{"formula": "Al3PtFe2(110) slab", "sg": "P4/mmm", "case": "8.2 Å film", "xc": "LDA", "density of states within about 0.2 eV of the Fermi energy [states/eV per atom]": 0.719, "DOS spin polarization near EF [%]": -49.82, "maximum local spin moment [μ_B]": 1.803}
{"formula": "Co2Sr3O4Cl2", "case": "film, in (101) orientation,, about 8 Å thick, with Fe for the outermost Co", "xc": "r²SCAN", "density of states within about 0.2 eV of the Fermi energy [states/eV per atom]": 0.078, "DOS spin polarization near EF [%]": -22.53, "maximum local spin moment [μ_B]": 3.484}